First-principles data

Task: estimate the DFT (LDA) result for PtTiSe2Te2 (P3m1) ((0001) biaxial strain, ε = -0.75%) (remark: doubtful: the average over energy may be far from the value at the Fermi level itself, and can even change the other way).
Answer: density of states within about 0.4 eV of the Fermi energy 0.414 states/eV per atom

Task: estimate the DFT-PBEsol result for NaCuRe2O8 (I-4).
Answer: ρ 5.561 g/cc, mean nearest-neighbour distance 1.800 angstrom, unit-cell parameter a 6.285 angstrom, unit cell dimension c 8.874 angstrom and average distance from the Cu site to its 8 nearest neighbors 2.900 angstrom

Task: estimate the PET-OMat-S (machine-learned potential) result for barium iron zirconium oxide (BaFe2ZrO6) (P4/mmm).
Answer: bulk modulus K 147 GPa

Q: What does SevenNet-l3i5 (machine-learned potential) give for magnesium scandium niobium oxide (Mg4ScNbO8) (I-4)?
A: The ΔHf is -2.7 eV atom⁻¹.

Task: estimate the DFT-r2SCAN result for cadmium mercury zinc telluride (Cd2Hg2ZnTe5) (R3m).
Answer: ΔHf -0.4 eV atom⁻¹

Task: estimate the revPBE result for Zn2Co2Ru2SiGe (P-4m2) ([100], [001] shear strain component = +4.5%) (remark: doubtful).
Answer: density of states within about 0.2 eV of the Fermi energy 0.383 states/eV per atom

Q: What does PET-OMat-S (machine-learned potential) give for B2 LaMg (remark: without LO-TO splitting)?
A: The highest optical phonon frequency at Γ is 193 cm⁻¹.

Task: estimate the PBE+U result for magnesium cobalt bismuth oxide (Mg2CoBiO6) (Cmcm).
Answer: net spin moment 0.0 μ_B/atom